DFT results

According to HSE06//r²SCAN+rVV10, a structurally rearranged OH-functionalized amorphous Al2O3 surface following OH-to-Cl ligand exchange at 1.8 nm⁻² (1.11 nm² supercell) (remark: a rebuilt layer, which a real surface needn't reach; one patch of a glass that a learned potential made) has a valence band maximum of the slab's upper half relative to vacuum of -8.14 eV and a local LUMO energy in the slab's upper half (vacuum level as zero) of -2.03 eV. At the r²SCAN+rVV10 level, α-MoO3(010) (initially bare) after replacement of 7.0 O/nm² with 2 F per O (1.29 nm² supercell) (remark: a rebuilt layer, which a real surface needn't reach; the slab may be too thin) shows a valence band maximum of the slab's upper half relative to vacuum of -8.19 eV and a local LUMO energy in the slab's upper half (vacuum level as zero) of -5.79 eV. At the r²SCAN+rVV10 level, HF-adsorbed MgO(100) (surface density 8.5 HF nm⁻², no preadsorbed species) (1.41 nm² supercell) (remark: a rebuilt layer, which a real surface needn't reach) shows a valence band maximum of the slab's upper half relative to vacuum of -5.61 eV and a local LUMO energy in the slab's upper half (vacuum level as zero) of -0.82 eV. According to HSE06//r²SCAN+rVV10, a rearranged form of fluorinated rutile TiO2(110), with terminal F and bridging F, after replacing 0.9 O per nm² by 2 F each (1.15 nm² supercell) (remark: sensitive to the slab's thickness) has a valence band maximum of the slab's upper half relative to vacuum of -10.25 eV and a local LUMO energy in the slab's upper half (vacuum level as zero) of -6.01 eV. According to r²SCAN+rVV10, a structurally rearranged OH-functionalized amorphous SiO2 surface following OH-to-Cl ligand exchange at 2.8 nm⁻² (1.45 nm² supercell) (remark: a rebuilt layer, which a real surface needn't reach; one patch of a glass that a learned potential made) has a valence band maximum of the slab's upper half relative to vacuum of -8.35 eV and a local LUMO energy in the slab's upper half (vacuum level as zero) of -2.30 eV. According to HSE06//r²SCAN+rVV10, AlN(10-10), with one NH2 on each top Al and one H on each top N, after adsorbing 4.3 HCl per nm² (0.93 nm² supercell) has a valence band maximum of the slab's upper half relative to vacuum of -8.20 eV and a local LUMO energy in the slab's upper half (vacuum level as zero) of -3.37 eV. According to HSE06//r²SCAN+rVV10, Si3N4(10-10) (β phase, clean starting surface, 3.0 replacements nm⁻², each 2 N by 3 O) (1.32 nm² supercell) (remark: a rebuilt layer, which a real surface needn't reach; this coverage is unstable against its neighbours, or a lower structure was missed) has a valence band maximum of the slab's upper half relative to vacuum of -7.67 eV and a local LUMO energy in the slab's upper half (vacuum level as zero) of -2.84 eV. At the HSE06//r²SCAN+rVV10 level, Si0.5Ge0.5(100), with OH on each dimer's Si and H on its Ge, on alternate sides of the row, after replacing 0.8 OH per nm² by Cl (1.23 nm² supercell) (remark: one random arrangement of the alloy; r2SCAN+rVV10 missed its lab check on level shifts) shows a valence band maximum of the slab's upper half relative to vacuum of -5.47 eV and a local LUMO energy in the slab's upper half (vacuum level as zero) of -3.73 eV. According to HSE06//r²SCAN+rVV10, a rearranged, initially bare monoclinic HfO2(001) surface in which 5.7 O atoms per nm² have each been replaced by 2 Br (1.05 nm² supercell) (remark: a rebuilt layer, which a real surface needn't reach) has a valence band maximum of the slab's upper half relative to vacuum of -7.96 eV and a local LUMO energy in the slab's upper half (vacuum level as zero) of -3.65 eV. According to r²SCAN+rVV10, H-terminated Si(100)-(2×1), one H per dimer atom, after substituting I for 1.7 H per nm² (1.18 nm² supercell) (remark: this method missed its lab check on level shifts) has a valence band maximum of the slab's upper half relative to vacuum of -5.56 eV and a local LUMO energy in the slab's upper half (vacuum level as zero) of -4.13 eV. At the r²SCAN+rVV10 level, the GaN(0001) surface with 3/4 ML OH and 1/4 ML H2O atop Ga, after substitution of F for 5.7 OH per nm² (1.05 nm² supercell) (remark: the polar slab has an unscreened field; the starting surface has a lower form) shows a valence band maximum of the slab's upper half relative to vacuum of -7.60 eV and a local LUMO energy in the slab's upper half (vacuum level as zero) of -4.09 eV. According to HSE06//r²SCAN+rVV10, HBr-adsorbed InP(110) (surface density 0.7 HBr nm⁻², no preadsorbed species) (1.47 nm² supercell) (remark: r2SCAN+rVV10 missed its lab check on level shifts) has a valence band maximum of the slab's upper half relative to vacuum of -5.91 eV and a local LUMO energy in the slab's upper half (vacuum level as zero) of -4.08 eV. At the HSE06//r²SCAN+rVV10 level, a rearranged form of amorphous InGaZnO4 with OH, after replacing 3.4 OH per nm² by Br (1.16 nm² cell) (remark: a rebuilt layer, which a real surface needn't reach; one patch of a glass that a learned potential made) shows a valence band maximum of the slab's upper half relative to vacuum of -7.65 eV and a local LUMO energy in the slab's upper half (vacuum level as zero) of -4.58 eV. According to HSE06//r²SCAN+rVV10, SnO2(110) (rutile, initially clean) following 1:2 O-to-Cl exchange of 3.1 O/nm² (1.29 nm² supercell) (remark: sensitive to the slab's thickness) has a valence band maximum of the slab's upper half relative to vacuum of -8.57 eV and a local LUMO energy in the slab's upper half (vacuum level as zero) of -5.77 eV. At the r²SCAN+rVV10 level, hydroxylated β-Ga2O3(010), with 5.8 terminal OH and 5.8 bridging OH per nm², after adsorbing 1.5 HF per nm² (1.37 nm² cell) shows a valence band maximum of the slab's upper half relative to vacuum of -7.22 eV and a local LUMO energy in the slab's upper half (vacuum level as zero) of -3.70 eV. At the HSE06//r²SCAN+rVV10 level, hydroxylated bixbyite Y2O3(111), with 3.1 bridging OH per nm², after replacing 3.1 OH per nm² by Cl (1.94 nm² cell) shows a valence band maximum of the slab's upper half relative to vacuum of -7.59 eV and a local LUMO energy in the slab's upper half (vacuum level as zero) of -2.03 eV. At the r²SCAN+rVV10 level, a hydroxylated bixbyite In2O3(111) slab with 3.4 OH_br per nm² plus 0.6 adsorbed HF per nm² (1.78 nm² supercell) shows a valence band maximum of the slab's upper half relative to vacuum of -6.10 eV and a local LUMO energy in the slab's upper half (vacuum level as zero) of -4.35 eV.